crystal, symmetry, theory, remark, mean altermagnetic splitting in HSE06 [eV]
MnFeO(PO4), C2/c, a test of r2SCAN+U's magnetic order (no splitting calculated), -, 0.000
CrCuS₂, P6₃mc, a study of an altermagnet's splitting in HSE06 (with r2SCAN's k-mesh correction), from a coarse k-mesh, 0.019
Cu₂O₄Y, C2/c, a study of an altermagnet's splitting in HSE06 (with r2SCAN+U's k-mesh correction), from a coarse k-mesh, 0.032
NiO₄Te, P2₁2₁2, a test of r2SCAN+U's magnetic order (no splitting calculated), -, 0.000
O₅Ti₃, C2/c, HSE, -, 0.096
BiBeRuO5, P-1, a test of r2SCAN's magnetic order (no splitting calculated), "not an altermagnet, but too close in energy to one to be ranked", 0.000
BiMo₂O₁₀, P2₁/m, a test of r2SCAN+rVV10's magnetic order (no splitting calculated), not an altermagnet, 0.000
NaO₃Ru, Pnma, a study of an altermagnet's splitting in HSE06 (with r2SCAN's k-mesh correction), from a coarse k-mesh, 0.043
O₅Ti₄, I4/m, a test of r2SCAN+U's magnetic order (no splitting calculated), not an altermagnet, 0.000
AlO₄Ru, P-42₁m, a test of r2SCAN's magnetic order (no splitting calculated), not an altermagnet, 0.000
GdMoO₅, P2₁/c, a test of r2SCAN's magnetic order (no splitting calculated), not an altermagnet, 0.000
BaFe₂O₄, I4₁/a, HSE, -, 0.277